First-principles data

## Ca3Ni2Sn4 [C2/m], 119Sn Mössbauer spectrum
r2SCAN results
mean IS (vs. CaSnO3 or SnO2): 1.97 mm/s

## K2PuSbTe4 [P2/m]
r2SCAN+rVV10 results
magnetic moment per atom: 0.62 μB per atom

## lithium nickel dioxide [C2/m]
r2SCAN+U results
energy separation to the next valence band of the same spin: 1.01 eV

## ScZr2Al [P4/mmm]
r2SCAN results
absorptive part of the interband relative permittivity at 0.5 eV: 64
absorptive part of the interband relative permittivity at 0.75 eV: 51
absorptive part of the interband relative permittivity at 1 eV: 39
absorptive part of the interband relative permittivity at 1.25 eV: 35
absorptive part of the interband relative permittivity at 1.5 eV: 32
absorptive part of the interband relative permittivity at 2 eV: 22